{"compound": "hydroxylated monoclinic HfO2(-111) surface (2.3 terminal OH/nm², 2.3 bridging OH/nm²)", "system": "surface Hf atom (bonded to 6 O, and to Cl of the adsorbate; 1.8 Å below the adsorbate-free surface's top heavy atom; one of 2 alike) beside intact adsorbed GaCl3, surface concentration Γ = 0.76 nm⁻²", "method": "PBEsol ΔSCF on r2SCAN+rVV10 geometries", "remark": "its lab check passed, but had no case like this; its calibration, in a metal, may not carry over; less sure for a transition metal in a compound", "Hf 4f7/2 BE (vs. E_vac of the adsorbate-free surface, one-point calibration to experiment) [eV]": 21.05}